Simulation summary

When BaBr2O2PbZn [Cm] is calculated with r²SCAN, the mean distance d_avg of the 2 nearest atoms from the Zn site is 1.828 Å.
When Br2H4O2Zn [C2/m] is calculated with PBEsol, the mean distance d_avg of the 2 nearest atoms from the Zn site is 2.015 Å.